| Crystal | Symmetry | System | Theory | Theoretical electronic gap between occupied and empty levels [eV] |
|---|---|---|---|---|
| triclinic SrBiNO₅ | P1 | neutral V_O center (site 5 of 6), 32-atom supercell | MS-B86bl | 1.192 |